Calculated properties

When NbV3Au3 in P6mm is calculated with PET-OMat-S (machine-learned potential) (remark: not the ground state), the bulk modulus K is 138 GPa.
We ran PET-OMat-S (machine-learned potential) on TaWMo2As4 in Amm2 and found that its bulk modulus K is 184 GPa.
When CsZnSbBr4Cl2 in C2 is calculated with PET-OMat-S (machine-learned potential), the bulk modulus K is 12 GPa.
When ordered Ga0.2Al0.8P0.2As0.8 in Imm2 is calculated with LDA, the bulk modulus K is 77 GPa.
When Zr6ZnP2 in P-62m is calculated with PET-OMat-S (machine-learned potential), the bulk modulus K is 122 GPa.
When ordered AlP0.8As0.2 in I-4m2 is calculated with PET-OMat-S (machine-learned potential), the bulk modulus K is 79 GPa.
When Zr2MoRh in Fm-3m is calculated with PET-OMAD-S (machine-learned potential), the bulk modulus K is 156 GPa.
When AgCu2Pt in P-6m2 is calculated with PET-OMAD-S (machine-learned potential), the bulk modulus K is 163 GPa.
We ran PBEsol on AuPbBi in F-43m and found that its bulk modulus K is 68 GPa.
When Sr2Zn3Ge in R-3m is calculated with PBEsol, the bulk modulus K is 49 GPa.
We ran PBEsol on W3Al2Si4 in C2 and found that its bulk modulus K is 213 GPa.
We ran PBEsol on BaBi2O6 in P-31m and found that its bulk modulus K is 75 GPa.
We ran PET-OMat-S+D3(BJ) (machine-learned potential) on SrGaSb in P3m1 and found that its bulk modulus K is 40 GPa.
We ran PET-OMAD-S (machine-learned potential) on NaGeP in R3m and found that its bulk modulus K is 39 GPa.
We ran SevenNet-l3i5 (machine-learned potential) on HfPdCuIn in F-43m and found that its bulk modulus K is 131 GPa.
When Rb2InBiI6 in R3 is calculated with PET-OMAD-S (machine-learned potential), the bulk modulus K is 13 GPa.